Calculated properties

[hybrid DFT (HSE06)] Ge5Si7 (space group Cm): calculated largest E_g near the Fermi energy = 1.143 eV, calculated energy gap between occupied and unoccupied states = 1.143 eV
[r2SCAN+D4] InGaSSe (space group No. 160), isolated sheet, 2-layer (remark: doubtful): ionization energy = 6.01 eV